Task: estimate the r2SCAN+rVV10 result for Cl1 F3 Sn1 Zn1 (space group R3m).
Answer: magnetic moment per atom 0.0 μ_B/atom